Computed values

cubic Rb2KInF6, (001)-plane biaxial strain: +3.6% by GGA-PBEsol → hole mass (harmonic mean over directions) 2.255 m_e, energy relative to the unstrained cell 10.26 meV/atom, mean in-plane stress, positive in tension 2.501 GPa
ScYN2 (space group I4_1/amd, no. 141), keeping the ScInN2 lattice by GGA-PBEsol → mean distance to the nearest neighbour 2.217 Å, mean distance from the Y site to its 6 nearest neighbours 2.311 Å
TaTiRu3Co3 (space group P4mm, no. 99), (001) biaxial strain, ε∥ = -3%, ε⊥ = 0 by r2SCAN meta-GGA → calculated band gap 0.00 eV
AgInCl4 (space group C2/m, no. 12), (100)-plane biaxial strain: +1.5% by DFT-LDA → volume 23.6 Å³/atom
GaSb (space group Cmcm) by GGA-PBEsol → density of states within about 0.4 eV of the Fermi level 0.404 states/eV per atom
In2GaNAs2 (space group P3m1, no. 156) by GGA-PBE → lowest optical phonon at the zone centre (negative if imaginary) 27.26 cm⁻¹
ordered InSe0.5S0.5, freestanding sheet by HSE06@PBE → calculated band gap 2.56 eV
CrFePtNi (space group Pmm2) by revTPSS → magnetic moment 0.00 μB/atom